Ag$_{2}$S$_{3}$ (space group Fdd2, No. 43) | HSE06 | heat of formation 0.0 eV per atom
Sc$_{4}$Ru$_{3}$Ga (space group R$\bar{3}$m, No. 166) | r²SCAN | heat of formation -0.7 eV per atom
ordered Mg$_{0.4}$Hg$_{0.2}$Zn$_{0.4}$Se (space group I$\bar{4}$m2, No. 119) | r²SCAN | heat of formation -1.0 eV per atom
Nd$_{3}$UO$_{6}$Cl$_{3}$ (space group P6$_{3}$/m, No. 176) | r2SCAN+rVV10 | heat of formation -3.4 eV per atom
BaCu$_{2}$O$_{2}$ (space group I4$_{1}$/amd, No. 141) | r2SCAN+rVV10 | heat of formation -1.5 eV per atom
L12 Fe$_{3}$Ge | r²SCAN | heat of formation -0.1 eV per atom
KGdTe$_{2}$ (space group R$\bar{3}$m, No. 166) | r²SCAN | heat of formation -1.6 eV per atom
potassium lanthanum sulfide (KLaS$_{2}$) (space group R$\bar{3}$m, No. 166) | r2SCAN+rVV10 | heat of formation -2.2 eV per atom
Bi3Ru3O11 (space group Pn-3) | r²SCAN | heat of formation -1.2 eV per atom
Li3Mg4Ni (space group P4/mmm) | r²SCAN | heat of formation -0.1 eV per atom
Sn$_{4}$SbSe$_{7}$ (space group Cm, No. 8) | r2SCAN+rVV10 | heat of formation -0.4 eV per atom
LiV$_{4}$OF$_{11}$ (space group P1, No. 1) | r2SCAN+U | heat of formation -3.1 eV per atom
ilmenite-type MnSnO3 (space group R-3) | r²SCAN | heat of formation -1.9 eV per atom
NaH2AsO4·H2O (space group P212121) | r²SCAN | heat of formation -1.3 eV per atom
LiTaSiO$_{5}$ (space group P2$_{1}$/c, No. 14) | r²SCAN | heat of formation -3.0 eV per atom
Hf$_{2}$Zr$_{2}$O (space group Cmce, No. 64) | r²SCAN | heat of formation -1.2 eV per atom
Ti$_{6}$IrGa (space group Pm$\bar{3}$, No. 200) | LDA | heat of formation -0.5 eV per atom
Ni$_{3}$PdSi$_{4}$ (space group Pm, No. 6) | r²SCAN | heat of formation -0.5 eV per atom
Mg4VO5 (space group C2/m) | r²SCAN | heat of formation -2.8 eV per atom
SrIrGa$_{4}$ (space group Pmma, No. 51) | r²SCAN | heat of formation -0.5 eV per atom
BiSeCl (space group Pnma) | HSE06+D3 | heat of formation -0.8 eV per atom
Sc4Zn (space group C2/m) | PBEsol | heat of formation -0.1 eV per atom
K$_{2}$AgIrBr$_{6}$ (space group P$\bar{3}$m1, No. 164) | r2SCAN+rVV10 | heat of formation -1.0 eV per atom
lanthanum oxide bromide (LaOBr) (space group P4/nmm, No. 129) | rev-vdW-DF2 | heat of formation -3.1 eV per atom
NaNbN$_{2}$ (space group R$\bar{3}$m, No. 166) | r²SCAN | heat of formation -1.0 eV per atom
CaScPd$_{2}$ (space group P4/mmm, No. 123) | r²SCAN | heat of formation -0.8 eV per atom
spinel cobalt rhodium oxide | r2SCAN+U | heat of formation -1.1 eV per atom
MgCd4S5 (space group I-4) | HSE06 | heat of formation -0.9 eV per atom
Co$_{5}$Ir$_{2}$ (space group C2/m, No. 12) | r²SCAN | heat of formation 0.0 eV per atom
Hg4Te3S (space group P-4m2) | r2SCAN+rVV10 | heat of formation -0.2 eV per atom
post-perovskite CaPtO$_{3}$ | r2SCAN+rVV10 | heat of formation -1.8 eV per atom
Zr$_{8}$O$_{2}$N$_{3}$ (space group R$\bar{3}$m, No. 166) | r²SCAN | heat of formation -1.7 eV per atom